{"formula": "BaTiOF4", "sg": "Pbcm", "case": "(110) surface, ending in F over Ba, from the bulk band edges", "xc": "DFT-r2SCAN", "ionization potential [eV]": 7.2}
{"formula": "BiTeSe(10-1) surface", "sg": "C2/m", "case": "top layer Te, then Bi, from the bulk band edges", "xc": "r²SCAN+rVV10", "ionization potential [eV]": 4.9}
{"formula": "Y3ScO6(110) surface", "sg": "Ia-3", "case": "top layer YO2, then Sc2O2, from the bulk band edges", "xc": "DFT-r2SCAN", "ionization potential [eV]": 5.7}
{"formula": "SrGaMoO5", "sg": "C2/c", "case": "(110) surface, ending in O over Sr, from the bulk band edges", "xc": "DFT-HSE06", "ionization potential [eV]": 4.3}
{"formula": "SrGe2O5(011) surface", "sg": "C2/c", "case": "top layer O, then O, O and SrO, from the bulk band edges", "xc": "DFT-HSE06", "ionization potential [eV]": 7.2}
{"formula": "Ag3AuS2", "sg": "R32", "case": "(02-21) surface, ending in S over Ag, from the bulk band edges", "xc": "DFT-HSE06", "ionization potential [eV]": 6.2}
{"formula": "orthorhombic yttrium(III) fluoride(001) surface", "sg": "Pnma", "case": "top layer 2 F, then F, from the bulk band edges", "xc": "DFT-r2SCAN", "ionization potential [eV]": 9.0}
{"formula": "germanium(IV) selenide(010) surface", "sg": "Fdd2", "case": "top layer half a plane of Se, then Ge, from the bulk band edges", "xc": "r²SCAN+rVV10", "ionization potential [eV]": 6.6}
{"formula": "nickel(II) chromate(110) surface", "sg": "Cmcm", "case": "top layer O, then Cr and 2 O, from the bulk band edges", "xc": "DFT-HSE06", "ionization potential [eV]": 10.1}
{"formula": "Ta2W2O11(0001) surface", "sg": "R-3m", "case": "top layer O, then W, from the bulk band edges", "xc": "DFT-HSE06", "ionization potential [eV]": 10.1}
{"formula": "RbSbBrF3", "sg": "P-1", "case": "(010) surface, ending in F over Sb, from the bulk band edges", "xc": "DFT-r2SCAN", "ionization potential [eV]": 6.2}
{"formula": "AlRhO3(0001) surface", "sg": "P6_3/mmc", "case": "top layer half a plane of AlO, then O, from the bulk band edges", "xc": "DFT-r2SCAN", "ionization potential [eV]": 6.0}
{"formula": "ZnBe3Se4", "sg": "P-43m", "case": "(110) surface, ending in Se over 2 Be, from the bulk band edges", "xc": "DFT-r2SCAN", "ionization potential [eV]": 6.2}
{"formula": "La3InTe6", "sg": "Cmc21", "case": "(111) surface, ending in La over Te, from the bulk band edges", "xc": "DFT-HSE06", "ionization potential [eV]": 5.3}
{"formula": "Sr2Ni(PO4)2(010) surface", "sg": "P2_1/c", "case": "top layer Sr, then O, from the bulk band edges", "xc": "r²SCAN+U", "ionization potential [eV]": 5.5}
{"formula": "Sr2MnTe2F2(201) surface", "sg": "P-4m2", "case": "top layer Mn, then Te, Sr, half a plane of F and Te, from the bulk band edges", "xc": "DFT-r2SCAN", "ionization potential [eV]": 4.2}
{"formula": "Sr7Mn4O12(011) surface", "sg": "P2_1/c", "case": "top layer half a plane of O, then O, from the bulk band edges", "xc": "DFT-HSE06", "ionization potential [eV]": 4.0}
{"formula": "BaAl4O7(010) surface", "sg": "Pmn2_1", "case": "top layer 2 O, then BaAl2, from the bulk band edges", "xc": "DFT-r2SCAN", "ionization potential [eV]": 7.3}
{"formula": "Hf3SiO8", "sg": "P-43m", "case": "(100) surface, ending in 2 O over HfSi, from the bulk band edges", "xc": "DFT-HSE06", "ionization potential [eV]": 8.8}
{"formula": "Ba2Ti3O8(100) surface", "sg": "C2/m", "case": "top layer Ba, then O, from the bulk band edges", "xc": "DFT-r2SCAN", "ionization potential [eV]": 2.7}
{"formula": "cobalt diphosphide(100) surface", "sg": "P2_1/c", "case": "top layer P, then Co, from the bulk band edges", "xc": "DFT-HSE06", "ionization potential [eV]": 5.9}
{"formula": "α-copper(II) orthovanadate(010) surface", "case": "top layer O (out of VO2), then VO (out of VO2) and CuO, from the bulk band edges", "xc": "DFT-HSE06", "ionization potential [eV]": 9.3}
{"formula": "BaDyCuTe3", "sg": "Cmcm", "case": "(001) surface, ending in half a plane of BaCuTe over Te, from the bulk band edges", "xc": "DFT-HSE06", "remark": "4f levels left out", "ionization potential [eV]": 4.7}
{"formula": "Na2LiBe2F7", "sg": "P-421m", "case": "(110) surface, ending in Na over 2 F, from the bulk band edges", "xc": "DFT-HSE06", "ionization potential [eV]": 9.9}
{"formula": "WOF3", "sg": "P212121", "case": "(100) surface, ending in F (out of OF) over F, F, W, O (out of OF), OF, W, F, F, F, F, W, OF and OF, from the bulk band edges", "xc": "DFT-HSE06", "ionization potential [eV]": 8.1}
{"formula": "Cd3O2S(101) surface", "sg": "Cc", "case": "top layer Cd, then CdO2S, from the bulk band edges", "xc": "DFT-HSE06", "ionization potential [eV]": 6.5}
{"formula": "NaCuZr2F11(010) surface", "sg": "P-1", "case": "top layer F, then F and Zr, from the bulk band edges", "xc": "DFT-HSE06", "ionization potential [eV]": 9.8}
{"formula": "CaPdTeO6(10-12) surface", "sg": "P-31c", "case": "top layer 2 O, then 2 O and PdTe, from the bulk band edges", "xc": "DFT-HSE06", "ionization potential [eV]": 8.3}
{"formula": "LiSrP3O9", "sg": "P-1", "case": "(010) surface, ending in O over O, O and P, from the bulk band edges", "xc": "DFT-HSE06", "ionization potential [eV]": 9.6}
{"formula": "monoclinic Ba2BiSbO6(20-1) surface", "case": "top layer half a plane of Bi, then BaO2, from the bulk band edges", "xc": "DFT-HSE06", "ionization potential [eV]": 3.8}
{"formula": "CdS", "sg": "P63mc", "case": "(11-20) surface, ending in CdS over CdS, from the bulk band edges", "expt.": "CdS (phase not stated): ionisation energy = 7.26 eV (photothreshold)", "xc": "DFT-HSE06", "ionization potential [eV]": 6.7}
{"formula": "V9S8(001) surface", "sg": "P1", "case": "top layer V2S2, then S, from the bulk band edges", "xc": "DFT-HSE06", "ionization potential [eV]": 4.6}